Computed values

| crystal | system | method | remark | result |
|---|---|---|---|---|
| silanol-terminated SiO<sub>2</sub> (α-cristobalite, (101) face) with 4.9 single ≡Si–OH sites per nm² | C atom (in C12H29HfO4; bonded to H, O and 2 C; C-O 1.43 Å, C-C 1.52 Å; one of 3 alike) of reacted Hf(OiPr)4 (turned into C12H29HfO4 (with H from the slab, on O)), coverage 0.61 per nm² | PBEsol ΔSCF on r²SCAN+rVV10 geometries | its lab check passed, but had no case like this; other products may be lower | C 1s XPS binding energy referred to the vacuum level of the surface before adsorption and calibrated to a single measured peak 291.41 eV |
| bare Si(100), with buckled dimers (p(2×2)) | C atom (bonded to H, C and S, and to Si of the surface; one of 2 alike) of intact adsorbed thiophene, coverage 0.85 per nm² | HSE06 ΔSCF on r²SCAN+rVV10 geometries | its lab check passed, but had no case like this | C 1s XPS binding energy referred to the vacuum level of the surface before adsorption and calibrated to a single measured peak 289.67 eV |
| Ru(0001) with 1 ML of H in fcc sites | C atom (in C9H24NO3Si, which has no bond to the surface; bonded to 2 H, O and C; 4.1 Å above the adsorbate-free surface's top heavy atom; one of 2 alike) of reacted (3-aminopropyl)triethoxysilane (turned into C9H24NO3Si (with H from the slab, with no bond to the surface)), coverage 0.63 per nm² | RPBE ΔSCF on r²SCAN+rVV10 geometries | its lab check passed, but had no case like this; other products may be lower; the hole is probably overscreened in this small cell | C 1s core-level binding energy relative to E<sub>F</sub> (calibrated against one experimental peak) 287.21 eV |
| F-terminated m-HfO<sub>2</sub>(-111) (18.3 F nm⁻²) | C atom (bonded to 2 C and N) of intact adsorbed aniline, coverage 0.76 per nm² | PBEsol ΔSCF on r²SCAN+rVV10 geometries | its lab check passed, but had no case like this; the surface is metastable, as it has a lower form; a bond of the surface opens | C 1s XPS binding energy referred to the vacuum level of the surface before adsorption and calibrated to a single measured peak 292.12 eV |
| bare Al(111) | C atom (bonded to 3 H and O) of intact adsorbed MeOH, coverage 0.91 per nm² | PBEsol ΔSCF on r²SCAN+rVV10 geometries | its lab check passed, but had no case like this | C 1s core-level binding energy relative to E<sub>F</sub> (calibrated against one experimental peak) 287.02 eV |
| clean W(110) surface | C atom (in C8H8O2Ru; bonded to H, 2 C and Ru; one of 4 alike) of reacted tricarbonyl(1,3-cyclohexadiene)ruthenium (split into C8H8O2Ru (on W) and CO (on W)), coverage 0.88 per nm² | PBEsol ΔSCF on r²SCAN+rVV10 geometries | its lab check passed, but had no case like this; other products may be lower | C 1s core-level binding energy relative to E<sub>F</sub> (calibrated against one experimental peak) 283.85 eV |
| clean Mo(110) surface | C atom (bonded to 2 H, N and C; one of 3 alike) of intact adsorbed NEt3, coverage 0.89 per nm² | r²SCAN ΔSCF on r²SCAN+rVV10 geometries | its lab check passed, but had no case like this | C 1s core-level binding energy relative to E<sub>F</sub> (calibrated against one experimental peak) 285.83 eV |
| clean Ir(111) surface | C atom (in C4H13NSi2; bonded to 3 H and Si; one of 4 alike) of reacted SiMe3(NHSiMe3) (split into C4H13NSi2 (on Ir) and 2 × CH3 (on Ir)), coverage 0.98 per nm² | PBEsol ΔSCF on r²SCAN+rVV10 geometries | its lab check passed, but had no case like this; other products may be lower; a charge-transfer final state, so the main line may lie higher | C 1s core-level binding energy relative to E<sub>F</sub> (calibrated against one experimental peak) 284.08 eV |
| Al<sub>2</sub>O<sub>3</sub> (amorphous, 7.2 surface OH per nm²) | C atom (bonded to 3 H and C) of intact adsorbed EtCOOH, coverage 0.90 per nm² | PBEsol ΔSCF on r²SCAN+rVV10 geometries | one small patch, and a learned potential made the glass; the surface is metastable, as it has a lower form | C 1s XPS binding energy referred to the vacuum level of the surface before adsorption and calibrated to a single measured peak 290.49 eV |
| β-Si3N4(0001) with 6.0 NH2 and 6.0 NH per nm² | C atom (in C6O6W; bonded to O and W; one of 5 alike) of reacted W(CO)6 (turned into C6H2NO6W (with NH2 from the slab, on Si)), coverage 0.67 per nm² | r²SCAN ΔSCF on r²SCAN+rVV10 geometries | its lab check passed, but had no case like this; other products may be lower | C 1s XPS binding energy referred to the vacuum level of the surface before adsorption and calibrated to a single measured peak 290.78 eV |
| (111) surface of TiN with a full oxygen overlayer where the next nitrogen layer would lie and hydrogen on every third oxygen atom | C atom (bonded to 3 H and Al; one of 3 alike) of intact adsorbed AlMe3, coverage 1.08 per nm² | r²SCAN ΔSCF on r²SCAN+rVV10 geometries | its lab check passed, but had no case like this; an idealized termination; the hole is probably overscreened in this small cell | C 1s core-level binding energy relative to E<sub>F</sub> (calibrated against one experimental peak) 283.57 eV |
| gaseous tert-butanethiol (tBuSH) | C atom (bonded to 3 H and C; one of 3 alike), isolated molecule | RPBE ΔSCF on r²SCAN+rVV10 geometries | - | C 1s binding energy (referenced to the vacuum level, calibrated to one measured line) 290.55 eV; C 1s core-level shift with respect to C bound to 4 H atoms in gaseous CH<sub>4</sub> -0.30 eV |
| bare RuAl(110) surface | C atom (bonded to H, 2 C and Ru, and to Ru of the surface; one of 2 alike) of intact adsorbed RuCp2, coverage 1.00 per nm² | r²SCAN ΔSCF on r²SCAN+rVV10 geometries | its lab check passed, but had no case like this; at best metastable, as a reacted form is lower | C 1s core-level binding energy relative to E<sub>F</sub> (calibrated against one experimental peak) 284.87 eV |